DFT results

undercoordinated Si atom with three C neighbours near the interface of 4H-SiC/SiO2 on the polar faces of the 4H-SiC, 0.8 Å into the 4H-SiC from interface 1, the Si face, (0001), of 4H-SiC against SiO2, total charge 0, reaction: Si• + H2O → Si-OH + H; LC-ωPBE + transition-state theory with a kT/h prefactor (remark: one path at one site in one model; the released atom ends up bonded, not free; not checked against measurements); log10 of the zero-point-corrected forward rate per second (at 125 °C): -3.6; log10 of the zero-point-corrected forward rate per second (at 400 °C): 3.4; log10 of the zero-point-corrected reverse rate per second (at 125 °C): -24.7; log10 of the zero-point-corrected reverse rate per second (at 400 °C): -9.1